Q: What does r²SCAN with HSE06 band edges give for O vacancy in LuNbO4 (space group P2/c) (site 4g at 0.26 0.44 0.98, in the growth that favours it most) (remark: further charges may be stable)?
A: The formation energy with the Fermi level at midgap is -0.78 eV.

Task: estimate the r²SCAN with HSE06 band edges result for an Al_Hf center in Ca6 Hf1 O8 (space group Fm-3m) (growth conditions giving the lowest defect formation energy).
Answer: formation energy with the Fermi level at midgap 0.47 eV

Q: What does r²SCAN with HSE06 band edges give for a Si_Ti center in brookite (titanium dioxide) (growth conditions giving the lowest defect formation energy)?
A: The formation energy with the Fermi level at midgap is 1.15 eV.

Task: estimate the r²SCAN with HSE06 band edges result for a La_Ba center in double perovskite barium magnesium tungstate (growth conditions giving the lowest defect formation energy) (remark: further charges may be stable).
Answer: formation energy with the Fermi level at midgap -1.12 eV